MACE-MPA-0 (machine-learned potential) predicts that Al₄GaSb₅ [Cm, No. 8] has a Debye temperature from elastic constants of 258.1 K.
r2SCAN+rVV10 gives CdHgSSe [Pmm2, No. 25] a Debye temperature from elastic constants of 162.4 K.
PBEsol gives AlLaO₄Pb [I4mm, No. 107] a Debye temperature from elastic constants of 394.7 K.
LDA gives Al₂AsP [P3m1, No. 156] a Debye temperature from elastic constants of 440.3 K.
GFN1-xTB (tight binding) gives AsGa₃P₂ [Imm2, No. 44] a Debye temperature from elastic constants of 343.5 K.
PBE gives Al₄BiSb₃ [P4̄m2, No. 115] a Debye temperature from elastic constants of 257.2 K.
PBEsol gives B2 RhFe [Pm-3m] a Debye temperature from elastic constants of 417.5 K.
PBE gives CdHgS₃Zn [P3m1, No. 156] a Debye temperature from elastic constants of 219.5 K.
SevenNet-0 (machine-learned potential) gives HfN [P63/mmc] a Debye temperature from elastic constants of 414.1 K. In the lab, HfN (NaCl type, Fm-3m) shows a Debye temperature of 291 K (298 K, diffraction, X-ray Debye-Waller factors).
r2SCAN predicts that Al₂As₂GaSb [P3m1, No. 156] has a Debye temperature from elastic constants of 339.9 K.
PBE predicts that Cs₄InP₄V [I222, No. 23] has a Debye temperature from elastic constants of 121.4 K.
MACE-MPA-0 (machine-learned potential) gives spinel Co₂MgO₄ (starting from the Fd-3m phase) a Debye temperature from elastic constants of 550.8 K.
PBEsol predicts that LiPdCu [Imma] has a Debye temperature from elastic constants of 368.0 K.
PET-MAD-S 1.6 (machine-learned potential) predicts that NO₂SrTa [Pmc2₁, No. 26] has a Debye temperature from elastic constants of 461.0 K.
PBEsol gives L12-ordered Fe₃Pt a Debye temperature from elastic constants of 321.2 K.
PET-OMat-S (machine-learned potential) gives PtCrO2 [C2/m] (remark: doubtful) a Debye temperature from elastic constants of 426.1 K.
GFN1-xTB (tight binding) predicts that As₂B₅N₃ [Imm2, No. 44] has a Debye temperature from elastic constants of 1024 K.
MACE-MPA-0 (machine-learned potential) predicts that wurtzite CdO has a Debye temperature from elastic constants of 224.1 K. In the lab, CdO (NaCl type, Fm-3m) shows a Debye temperature of 255 K (298 K, diffraction, X-ray Debye-Waller factors).
PBEsol gives HfN₂V [P6̄m2, No. 187] a Debye temperature from elastic constants of 589.2 K.
r2SCAN gives AlN₄Sc₃ [R3̄m, No. 166] a Debye temperature from elastic constants of 913.8 K.
PBE gives F₆LuY [P2/m, No. 10] a Debye temperature from elastic constants of 367.4 K.
PBE gives AlGaP₂ [R3m, No. 160] a Debye temperature from elastic constants of 473.1 K.
PET-OMAD-S (machine-learned potential) predicts that face-centered cubic Ru has a Debye temperature from elastic constants of 561.8 K. In experiments on Ru (hexagonal, P63/mmc), the Debye temperature is 600 K.
PBEsol predicts that BLiO₄Pb [I4̄, No. 82] has a Debye temperature from elastic constants of 351.3 K.